Computed values

According to r2SCAN with a full core hole, an O atom (neighbours Zn at 2.02 Å (which has 5 O), Ga at 2.07 Å (5 O), In at 2.15 Å (5 O), In at 2.25 Å (6 O)) in amorphous InGaZnO_x (In/Ga/Zn molar ratio 2/1/3) (no defects, quench #2, broadening = 1 eV, energy calibrated to expt. ZnO peak) (remark: not checked against measurements; a learned potential made the glass) has a X-ray absorption cross-section σ at O K-edge peak 1 of 3 of 0.89 Mb, an absolute height of the 2nd of 3 peaks in the oxygen K-edge absorption spectrum of 0.90 Mb and a peak absorption cross section σ$_{peak}$ at the oxygen K edge (3rd peak out of 3) of 0.63 Mb.
At the LAK with a full core hole on r2SCAN geometries level, an O atom (neighbours Zn at 1.90 Å (which has 4 O), Zn at 1.99 Å (4 O), In at 2.14 Å (6 O), In at 2.42 Å (6 O)) in amorphous In-Ga-Zn oxide (In:Ga:Zn = 3:2:1) (defect-free, quenched sample 7, 1 eV broadening, energy scale calibrated to ZnO's measured peak) (remark: not checked against measurements; a learned potential made the glass) shows a X-ray absorption cross-section σ at O K-edge peak 1 of 3 of 1.01 Mb, an absolute height of the 2nd of 3 peaks in the oxygen K-edge absorption spectrum of 0.65 Mb and a peak absorption cross section σ$_{peak}$ at the oxygen K edge (3rd peak out of 3) of 0.57 Mb.